DFT results

1. α-Al2O3 (0001) (hydroxylated, bridging OH: 15.3 nm⁻²), C atom (in CH3O3S, which has no bond to the surface; bonded to 3 H and S) of reacted MeSO3H (split into CH3O3S (with no bond to the surface) and H (on O)), adsorption density 0.73 nm⁻²: HSE06 ΔSCF on r2SCAN+rVV10 geometries (remark: not checked against measurements; other products may be lower) C 1s binding energy shift with respect to C bound to 3 H and one S in gaseous methanesulfonic acid -2.10 eV
2. bare a-InGaZnO4 surface, C atom (in C2H5; bonded to 3 H and C) of reacted ZnEt2 (split into C2H5Zn (on O) and C2H5 (on In)), adsorption density 0.86 nm⁻²: PBEsol ΔSCF on r2SCAN+rVV10 geometries (remark: not checked against measurements; one small patch, and a learned potential made the glass; other products may be lower) core-level C 1s binding-energy shift (relative to C bonded to 3 H and C in gaseous ZnEt2) 0.10 eV
3. bare NiSi(010), in the setting Pnma, whose b is the shortest axis, C atom (bonded to 3 F and C) of intact adsorbed CF3COOH, coverage 0.89 per nm²: r2SCAN ΔSCF on r2SCAN+rVV10 geometries (remark: not checked against measurements; the thin slab distorts; the surface is metastable, as it has a lower form; at best metastable, as a reacted form is lower) chemical shift of the carbon 1s binding energy relative to C with 3 F and one C as neighbours in CF3COOH vapour after adding the work function of the surface without adsorbate -2.66 eV, carbon 1s binding energy shift excluding final-state relaxation (measured from C with 3 F and one C as bonded neighbours in CF3COOH vapour, aligned to the vacuum level by adding the adsorbate-free work function) -0.50 eV, core-hole relaxation part of the work-function-corrected ΔE_B(C 1s) w.r.t. C attached to 3 F and C in gas-phase CF3COOH (adsorbate-free surface's φ added) -2.16 eV
4. clean Si(100)-p(2×2) surface with asymmetric dimers, C atom (in C6H16NSi; bonded to 3 H and C; one of 4 alike) of reacted SiH3(NiPr2) (split into C6H16NSi (on Si) and H (on Si)), adsorption density 0.85 nm⁻²: r2SCAN ΔSCF on r2SCAN+rVV10 geometries (remark: not checked against measurements; other products may be lower) C 1s binding energy shift relative to C bonded to 3 H and C in gas-phase SiH3(NiPr2) 0.18 eV, initial-state C 1s CLS vs. C with 3 H and one C as nearest neighbors in SiH3(NiPr2) vapor 1.57 eV, core-hole screening contribution to the C 1s binding energy shift with respect to C bound to 3 H and another C in gaseous SiH3(NiPr2) -1.39 eV
5. clean RuAl(110) surface, C atom (in C10H9Ru; bonded to H, 2 C and Ru; one of 6 alike) of reacted RuCp2 (split into C10H9Ru (on Al and Ru) and H (on Ru)), adsorption density 1.00 nm⁻²: PBEsol ΔSCF on r2SCAN+rVV10 geometries (remark: not checked against measurements; other products may be lower) C 1s XPS chemical shift vs. C bonded to H, 2 C and Ru in RuCp2 vapor with the work function of the adsorbate-free surface added -0.68 eV
6. amorphous HfO2 with 6.7 OH per nm², C atom (bonded to 3 C) of intact adsorbed benzaldehyde, coverage 0.84 per nm²: PBEsol ΔSCF on r2SCAN+rVV10 geometries (remark: not checked against measurements; one small patch, and a learned potential made the glass) core-level C 1s binding-energy shift (relative to C bonded to 3 C in gaseous benzaldehyde) -0.73 eV
7. 4H-SiC (space group #186), substitutional P impurity at the C site next to a C vacancy (PC–VC), 4H polytype, charge +1, on the C site with 4 Si at 1.89 Å and the C site with 4 Si at 1.88 to 1.90 Å, atom: C with 4 Si at 1.89 to 1.96 Å, 3.0 Å from the defect: PBEsol ΔSCF on r2SCAN geometries (remark: such values missed their lab check) ΔE_B(C 1s) relative to the same site in the perfect lattice 0.61 eV, C 1s BE shift referenced to the mean over C sites in the pristine host 0.63 eV
8. (111) surface of iridium with 25% of its fcc hollows occupied by oxygen in a 2×2 superstructure, C atom (bonded to H, 2 C and Pt, and to Ir of the surface) of intact adsorbed Pt(MeCp)Me3, adsorption density 0.98 nm⁻²: RPBE ΔSCF on r2SCAN+rVV10 geometries (remark: not checked against measurements) core-level C 1s binding-energy shift (relative to C bonded to H, 2 C and Pt in gaseous Pt(MeCp)Me3, 1.41, 1.43 and 2.33 Å from its heavy neighbours, after adding the adsorbate-free surface's work function) -0.28 eV
9. low-cristobalite SiO2 (101) facet terminated by single silanols at 4.9/nm², C atom (in a molecule with no bond to the surface; bonded to 3 H and Si; one of 2 alike) of intact adsorbed SiMe2(NMe2)2, adsorption density 0.61 nm⁻²: HSE06 ΔSCF on r2SCAN+rVV10 geometries (remark: not checked against measurements) C 1s CLS (ref.: C bonded to 3 H and 1 Si in BDMADMS gas) 0.46 eV
10. clean NiAl(110) surface, C atom (bonded to 2 H, N and C; one of 2 alike) of intact adsorbed HNEt2, adsorption density 1.08 nm⁻²: PBEsol ΔSCF on r2SCAN+rVV10 geometries (remark: not checked against measurements; the hole is probably overscreened in this small cell) core-level C 1s binding-energy shift (relative to C bonded to 2 H, N and C in gaseous HNEt2, after adding the adsorbate-free surface's work function) -0.50 eV
11. bare Mo(110), C atom (bonded to 3 H and Si; one of 3 alike) of intact adsorbed SiMe3Cl, coverage 0.89 per nm²: RPBE ΔSCF on r2SCAN+rVV10 geometries (remark: not checked against measurements; at best metastable, as a reacted form is lower) ΔBE(C 1s) vs. C bonded to 3 H and Si in Me3SiCl(g) after adding Φ of the adsorbate-free surface -1.19 eV
12. bare Ru(0001) surface, C atom (in CO; bonded to O, and to 3 Ru of the surface; one of 2 alike) of reacted Cr(CO)6 (split into C4CrO4 (on Ru) and 2 × CO (on Ru)), adsorption density 0.99 nm⁻²: r2SCAN ΔSCF on r2SCAN+rVV10 geometries (remark: not checked against measurements; other products may be lower) XPS chemical shift of C 1s vs. C bonded to O and Cr in the free Cr(CO)6 molecule, corrected by adding the adsorbate-free surface's work function -3.50 eV, initial-state part of the C 1s shift (relative to C bonded to O and Cr in gaseous Cr(CO)6, after adding the adsorbate-free surface's work function) -0.44 eV, final-state (screening) part of the C 1s shift (relative to C bonded to O and Cr in gaseous Cr(CO)6, after adding the adsorbate-free surface's work function) -3.06 eV
13. β-Si3N4(0001) with 6.0 F and 6.0 NH per nm², C atom (in C2H6Al; bonded to 3 H and Al; one of 2 alike) of reacted AlMe3 (split into C2H6AlF (with F from the slab, with no bond to the surface) and CH3 (on Si)), adsorption density 0.67 nm⁻²: HSE06 ΔSCF on r2SCAN+rVV10 geometries (remark: not checked against measurements; other products may be lower) ΔE_B(C 1s) relative to gaseous Me3Al (reference C bound to 3 H and Al) -0.12 eV
14. bare Pt(111) surface, C atom (in C10H9Ru; bonded to H, 2 C and Ru; one of 9 alike) of the adsorbed product of the step RuCp2 → C10H9Ru* + H* (RuCp2 dissociates at a C-H bond of a ring), adsorption density 0.94 nm⁻²: PBEsol ΔSCF on r2SCAN+rVV10 geometries (remark: not checked against measurements; the program warned about the relaxation's electronic state; the product may have lower forms; a charge-transfer final state, so the main line may lie higher) C 1s XPS chemical shift vs. C bonded to H, 2 C and Ru in RuCp2 vapor with the work function of the adsorbate-free surface added 0.51 eV
15. tetragonal rutile SnO2, substitutional C impurity at the O site (CO), charge +4, atom: C with 3 O at 1.43 to 1.45 Å and 1 Sn at 2.35 Å, part of the defect: r2SCAN ΔSCF (remark: such values missed their lab check; metastable, as the same atoms form a lower defect; a lower, rearranged state exists) C 1s binding energy minus that of carbon substituting for oxygen in charge state +2 1.29 eV, initial-state term of ΔE_B(C 1s) (reference: C on the O site, defect charge +2) 1.58 eV, core-hole screening contribution to the C 1s binding-energy shift with respect to substitutional C_O with charge +2 -0.29 eV
16. nitrided SiO2 on the 4H-SiC{0001} faces, C atom (bonded to 4 Si at 1.87 to 1.91 Å; 4.9 Å from the defect's centre; 3.8 Å into the 4H-SiC from the interface at the Si face (0001) of 4H-SiC) at interstitial H (charge -1; 7.1 Å into the 4H-SiC from the interface at the C face (000-1) of 4H-SiC) in a stack: HSE06 ΔSCF (remark: atoms' shifts narrowly missed their lab check; one small model of the interface) E_B(C 1s, with defect) − E_B(C 1s, same atom without defect) -0.31 eV